Computed values

Formula & System & Functional & Remark & Result \\
\hline
Co-site Ta at the Si-terminated CoSi₂(111)–BLG coincidence interface & 1.10 nm² per solute atom, 3:7 coincidence of surface unit cells, 10.9° in-plane rotation, strain in graphene of 0.1% and 0.1% & rev-vdW-DF2 & the same calculation in r2SCAN missed its lab check; an idealized interface, with no sites tried inside the graphene; a lower, rearranged form isn't counted & Rice-Wang change in the work of separation per solute atom (negative if embrittling) (solute on the CoSi2 fracture surface) -0.01 eV \\
Hf at the Mo(110)/TiN(111) coincidence interface with N-terminated TiN & area per solute 0.98 nm², supercell with 14:13 surface cells, rotation angle 0.8°, in-plane strains in TiN of 0.2% and -2.7% & PBEsol & the same calculation in r2SCAN missed its lab check; an idealized interface, with no sites tried inside the TiN; the fracture surfaces are metastable & Rice-Wang change in the work of separation per solute atom (negative if embrittling) (solute on the Mo fracture surface) 0.26 eV \\
Sc segregant at the coincidence interface between Cu(111) and β-Si₃N₄(0001) & area per solute 0.50 nm², supercell with 9:1 surface cells, rotation angle 0°, in-plane strains in Si₃N₄ of -0.3% and -0.3% & PBEsol & the same calculation in r2SCAN missed its lab check; an idealized interface, with no sites tried inside the Si3N4; the conductor would break within itself first; the fracture surfaces are metastable; includes a transfer of charge that parted faces wouldn't have & Rice-Wang change in the work of separation per solute atom (negative if embrittling) (solute on the Si3N4 fracture surface) -1.02 eV \\
atom of tantalum in place of silicon at the coincidence boundary between the Si-terminated (111) face of CoSi₂ and (0001)-oriented β-Si₃N₄ & area per solute 0.49 nm², supercell with 4:1 surface cells, rotation angle 0°, in-plane strains in Si₃N₄ of -1.2% and -1.2% & r2SCAN & this method missed its lab check; an idealized interface, with no sites tried inside the Si3N4; depends on the coverage, as the cell is narrow; the fracture surfaces are metastable & Rice-Wang change in the work of separation per solute atom (negative if embrittling) (solute on the CoSi2 fracture surface) -0.23 eV; change in the work of separation per area (solute on the CoSi2 fracture surface) -0.08 J/m² \\